DFT results

Q: What does r2SCAN+rVV10 give for Pm-3n V3Sn(110) on Cmc21 BaMgF4(010) (remark: this method failed a lab check: work of separation)?
A: The work of separation is 1.24 J m⁻².

Q: What does r2SCAN+rVV10 give for cubic tantalum carbide (100)/rhombohedral barium hexafluoronickelate(IV) (10-10) (remark: this method failed a lab check: work of separation)?
A: The work of separation is 2.54 J m⁻².

Q: What does r2SCAN+rVV10 give for orthorhombic copper antimony disulfide (001)/t-ZrO2(101)?
A: The work of separation is 0.75 J m⁻², the minimum distance across the interface d_min is 2.02 angstrom and the interfacial dipole is 1.07 eV.

Task: estimate the r2SCAN+rVV10 result for cubic zirconium nitride (100)/tetragonal cadmium germanium arsenide (110) (remark: this method failed a lab check: work of separation).
Answer: work of separation 1.43 J m⁻²

Task: estimate the r2SCAN+rVV10 result for R-3m Sb(0001) on Fm-3m Pd(111).
Answer: work of separation 2.25 J m⁻², minimum distance across the interface d_min 2.48 angstrom and contact potential V_c -1.27 eV

Task: estimate the r2SCAN+rVV10 result for hcp erbium(10-11)/cubic calcium oxide (100) (remark: this method failed a lab check: work of separation).
Answer: work of separation 1.15 J m⁻²

Q: What does r2SCAN+rVV10 give for tetragonal SrCu2O2(100)/rhombohedral molybdenum disulfide (0001)?
A: The work of separation is 0.68 J m⁻², the minimum distance across the interface d_min is 2.20 angstrom and the interfacial dipole is -0.71 eV.

Task: estimate the r2SCAN+rVV10 result for monoclinic Pd7Se2(001)/cubic perovskite potassium magnesium hydride (110) (remark: this method failed a lab check: work of separation).
Answer: work of separation 1.88 J m⁻²